ZrMn6AlIn3Sn2 (P-6m2) by PBEsol → density of states within about 0.4 eV of the Fermi level 0.937 states/eV per atom, spin polarisation near the Fermi level 0.40 %, largest spin moment on one atom 2.212 μB, energy of mixing from ZrMn6AlSn5 and ZrMn6AlIn5 in the P-6m2 structure 27.26 meV/atom
ordered Ca₂Co₂Si₀.₅Ge₀.₅N (C2/m) by MACE-MPA-0 (machine-learned potential) → volume 16.5 Å³ per atom
CaFe2SiP (I4mm), (100) surface, 7.7 Å film by r2SCAN (remark: doubtful: it includes the strain energy of another functional's geometry) → surface energy 1.58 J/m²
AgBi₂O₃F(010) surface (P2₁/m), slab thickness = 3.5 Å by HSE06 → electron affinity 2.13 eV
beta-YDS, Sr substituting for Y (Sr_Y), site fraction 1/6 by DD-RSH-CAM → computed widest gap near the Fermi level 5.878 eV, computed gap between filled and empty levels 1.582 eV, net spin moment of the cell 1 μB, largest spin moment on one atom 0.371 μB
tantalum telluride (Ta₃Te₂) (I4/mmm), freestanding sheet, 1 monolayer by r2SCAN+D3(BJ) → formation energy -0.18 eV per atom
Zr₈CO₃ (C2/m), neutral missing Zr atom (V_Zr) (site 3 of 3), 36 atoms/cell by MS-PBEl → density of states within about 0.4 eV of the Fermi level 0.625 states/eV per atom
SnPb5O8 (P-1) by HSE06 → computed band gap 3.48 eV
La2Au3ZnGa4 (P-4m2), neutral La-on-Au antisite (4-fold site), 30-atom cell by HSE06 → density of states within about 0.4 eV of the Fermi level 0.358 states/eV per atom
AlBN₂(112̄0) surface (R3m), slab thickness = 4.3 Å by LAK → electron affinity 3.30 eV
scandium chromium hydride (Sc₂CrH₆) (Fm3̄m), Mn substituting for Cr (Mn_Cr), site fraction 1/4 by r2SCAN+rVV10 → substitution energy -0.36 eV
ordered Cd₀.₆₂₅Zn₀.₃₇₅Se₀.₇₅Te₀.₂₅ (R3m), Cu substituting for Zn (Cu_Zn) (site 1 of 3), site fraction 1/9 by HSE06 (remark: doubtful) → computed widest gap near the Fermi level 0.843 eV, net spin moment of the cell 0.000 μB, largest spin moment on one atom 0.000 μB